Simulation summary

compound  symmetry  functional  result
Al₃Cu₂NiZr₃  P6̄2m, No. 189  DFT-HSE06  N(E) within ~0.2 eV of EF 0.293 states/eV per atom; VRH shear modulus G 76.99 GPa; Young's modulus E in the Hill approximation 193.7 GPa; stiffness matrix element C11 221.3 GPa; stiffness matrix element C12 81.00 GPa; stiffness matrix element C13 102.3 GPa
Sc2IrCo  Fm-3m  v2-sregTM  N(E) within ~0.2 eV of EF 0.359 states/eV per atom; Fermi velocity averaged over the Fermi surface 5.396 10⁵ m/s; spin polarisation in the vicinity of the Fermi level 18.24 %; largest atomic spin magnetic moment 1.032 μB